Calculations on the etch step (*Si)3SiF + CF3(g) → (*Si)2SiF(CF3) + *Si• (CF3• breaking the Si-Si back bond) on Si(111) with one F bonded to every outermost Si atom (lateral cell area of 1.15 nm²) with RPBE//r2SCAN+rVV10 (remark: r2SCAN+rVV10 missed its lab check on barriers; its electronic state is in doubt; semilocal DFT tends to lower or remove radicals' barriers) yield a reverse barrier from an intermediate of 0.81 eV.

With scalar-relativistic LDA, we obtain for an isolated system of one neutral nitrogen atom and one neutral germanium atom (lowest-energy electronic solution found, vs. two non-interacting atoms) (remark: not checked against measurements) an interatomic potential energy U(r) at r = 0.4 Å of 883.4 eV, an interatomic potential energy U(r) at r = 0.45 Å of 622.4 eV, an interatomic potential energy U(r) at r = 0.5 Å of 448.2 eV, an interatomic potential energy U(r) at r = 0.6 Å of 247.3 eV, an interatomic potential energy U(r) at r = 0.7 Å of 145.3 eV and an interatomic potential energy U(r) at r = 0.8 Å of 87.56 eV.

Calculations on a W atom (bonded to 1 Cl at 2.58 Å and 10 W at 2.59 to 3.21 Å; bonded to the added Cl; in the electrode's outer plane) at Cl on O's site (2.1 Å into the monoclinic HfO2(010) from the electrode's outer plane) in a stack of W(110)/m-HfO2(010)/W(110) (+5.6 O/nm²) with PBEsol ΔSCF on r2SCAN geometries (remark: atoms' shifts narrowly missed their lab check; one small model of the interface; includes a wider rearrangement of the stack; atoms move off their sites) yield a W 4f core-level shift relative to the same atom in the defect-free structure of -0.43 eV, a ΔEB^initial(W 4f) vs. the same atom without the defect of -0.48 eV and a final-state term of ΔEB(W 4f) relative to the same atom in the defect-free model of 0.05 eV.

Calculations on a Ga atom (bonded to 4 O at 1.84 to 1.89 Å) (the higher in coupling of 2 such) in amorphous multicomponent oxide with In, Ga and Zn cations in a mole ratio of 2:1:3 (quenched sample no. 2, free of defects) with HSE06 on r2SCAN geometries (remark: such values missed their lab check; a learned potential made the glass) yield a ⁷¹Ga quadrupolar coupling constant C_Q of 16.0 MHz.

Calculations on the gas-phase dissociative electron attachment e⁻ + HfCp(OH)3 → HfCp(OH)2⁻ + OH with B2GP-PLYP-D3(BJ)//ωB97X-D3(BJ) (remark: not checked against measurements) yield a thermodynamic energy threshold E_thr at 0 K of 5.21 eV.

Calculations on the N(CH3)2* adlayer on Si-terminated ZrSi2(021) (cell axes c < a < b) (simulation cell of 0.92 nm² in the surface plane) with rev-vdW-DF2 (remark: the surface itself rearranges; a forced packing, past saturation) yield a Φ at 6.6 adsorbates per nm² of 2.96 eV and an average net Bader charge on each adsorbate at 6.6 nm^-2 of -0.79 e.

With transition-state theory on r2SCAN-D4//ωB97M-V, we obtain for the gas-phase reaction SrCp2 + NH3 → SrCp(NH2) + CpH (remark: not checked against measurements; the saddle lies below the separated products; the barrier from the reactants' complex may be much higher) a decadic logarithm of the rate per molecule (s⁻¹) at T = 200 °C with 100 Pa of the co-reactant of -8.8, a decadic logarithm of the rate per molecule (s⁻¹) at T = 300 °C with 100 Pa of the co-reactant of -5.9 and a decadic logarithm of the rate per molecule (s⁻¹) at T = 400 °C with 100 Pa of the co-reactant of -3.8.

With ωB97M-V//ωB97X-D3(BJ), we obtain for gaseous SbOCl (name: chlorooxoantimony) an O 2p character of the orbital vacated on vertical ionization of 78 %, a Cl 3p character of the orbital vacated on vertical ionization of 12 %, a Sb 5s character of the orbital vacated on vertical ionization of 5 % and a root-mean-square radius of the orbital emptied on vertical ionisation of 1.5 angstrom.

With DFT (PBEsol), we obtain for monoclinic (P21/c) Hf0.5Zr0.5O2 with Sb on 12.5% of the cation sites and compensating vacancies on 3.12% of the O sites (stress-free, one quasi-random Hf14Zr14Sb4O62 cell) (remark: not checked against measurements) a minimum pseudocubic lattice parameter of 5.159 angstrom, an intermediate pseudocubic lattice parameter of 5.181 angstrom and a longest pseudocubic axis of 5.369 angstrom.

With DFT-LDA, we obtain for wurtzite AlN with Lu on 33.3% of the cation sites ((0001) film at +1% biaxial strain, one quasi-random Al32Lu16N48 cell) (remark: the same calculation in r2SCAN+rVV10 missed its lab check) an electromechanical coupling coefficient k_t² of 23.1 %.

Calculations on cubic LiPdGa2 (space group Fm-3m) with PBEsol + Boltzmann transport with electron-phonon scattering (remark: the same calculation in r2SCAN missed its lab check on Hall coefficients for a constant mean free path) yield an ordinary low-field Hall coefficient RH at 295 K (negative for electrons) of 1.04 ×10⁻¹⁰ m³/C and a 295 K carrier Hall mobility (phonon scattering only) of 11 cm²/(V s).

Calculations on the gas-phase reaction Al(CH3O)(CH3)2 → Al(CH3O) + C2H6 with r2SCAN+rVV10//PBE0-D3(BJ) (remark: not checked against measurements) yield a reaction enthalpy at 298 K of 124.1 kJ/mol.